First-principles data

Within HSE06 on r2SCAN geometries, a Zn atom (bonded to 4 O; 3.16 Å from the defect) at an O vacancy holding two H (charge 0; as two H on metals; the missing O was bonded to 2 Ga and 1 Zn; nearest metals Ga at 1.9 Å, Ga at 2.0 Å, Zn at 2.2 Å, Ga at 3.1 Å and Ga at 3.2 Å) in a-InGaZnO (In:Ga:Zn = 1:3:2) (remark: such values missed their lab check; a learned potential made the glass) is found to have a QCC C_Q for Zn-67 of 25.0 MHz. A Zn atom (bonded to 4 O at 1.91 to 2.09 Å) in amorphous InGaZnO4 of low density (5.24 g/cm³) (defect-free, quenched sample 4) was studied in LAK on r2SCAN geometries (remark: such values missed their lab check; a learned potential made the glass), where its QCC C_Q for Zn-67 equals 17.6 MHz. Within HSE06 on r2SCAN geometries, a Zn atom (bonded to 5 O; 3.51 Å from the defect) at an O vacancy holding one H (charge -1; as H on metal; the missing O was bonded to 3 In and 1 Zn; nearest metals Zn at 1.9 Å, In at 2.2 Å, In at 2.2 Å, In at 2.8 Å and Zn at 3.5 Å) in a-InGaZnO (In:Ga:Zn = 2:1:1) (remark: such values missed their lab check; a learned potential made the glass; it may ionize in a larger cell; metals trap two of the electrons, and in HSE06 such forms are almost never as stable as charge +1) is found to have a QCC C_Q for Zn-67 of -12.4 MHz. A Zn atom (bonded to 4 O; 2.16 Å from the defect) at interstitial H (charge -1; as a hydroxyl; nearest metals Zn at 2.2 Å, Zn at 2.3 Å, In at 2.5 Å, In at 2.6 Å and In at 2.6 Å) in a-InZnO (In:Zn = 1:3) was studied in r2SCAN meta-GGA (remark: such values missed their lab check; a learned potential made the glass; it may ionize in a larger cell; metals trap two of the electrons, and in HSE06 such forms are almost never as stable as charge +1; includes a lasting rearrangement of the glass), where its QCC C_Q for Zn-67 equals 17.9 MHz and its quadrupole asymmetry parameter η equals 0.59. A Zn atom (bonded to 4 O; 3.30 Å from the defect) at interstitial H (charge -1; as H on metal; nearest metals In at 1.9 Å, In at 2.0 Å, Zn at 3.1 Å, Zn at 3.3 Å and Zn at 3.5 Å) in a-InGaZnO (In:Ga:Zn = 2:1:2) was studied in HSE06 on r2SCAN geometries (remark: such values missed their lab check; a learned potential made the glass; usually not the lowest form at this charge; includes a lasting rearrangement of the glass), where its QCC C_Q for Zn-67 equals 24.6 MHz. Within LAK on r2SCAN geometries, a Zn atom (bonded to 4 O at 1.94 to 2.02 Å) (the lower in coupling of 2 such) in a-InGaZnO (In:Ga:Zn = 1:3:6) (pristine structure from quench run 3) (remark: such values missed their lab check; a learned potential made the glass) is found to have a QCC C_Q for Zn-67 of -17.7 MHz. Within LAK on r2SCAN geometries, a Zn atom (bonded to 4 O; 3.23 Å from the defect) at an O vacancy holding one H (charge +1; as H on metal; the missing O was bonded to 3 Ga; nearest metals Ga at 1.7 Å, Ga at 2.0 Å, Ga at 2.7 Å, Zn at 3.2 Å and Zn at 3.2 Å) in a-GaZnO (Ga:Zn = 1:1) (remark: such values missed their lab check; a learned potential made the glass) is found to have a QCC C_Q for Zn-67 of -27.0 MHz. Within r2SCAN meta-GGA, a Zn atom (bonded to 4 O; 2.74 Å from the defect) at an O vacancy holding one H (charge -1; as H on metal; the missing O was bonded to 2 In and 2 Zn; nearest metals Zn at 1.6 Å, In at 1.9 Å, Zn at 2.3 Å, In at 2.8 Å and Zn at 3.5 Å) in amorphous In-Ga-Zn oxide (In:Ga:Zn = 1:1:2) (remark: such values missed their lab check; a learned potential made the glass; metals trap two of the electrons, and in HSE06 such forms are almost never as stable as charge +1) is found to have a QCC C_Q for Zn-67 of 19.5 MHz and a quadrupole asymmetry parameter η of 0.54.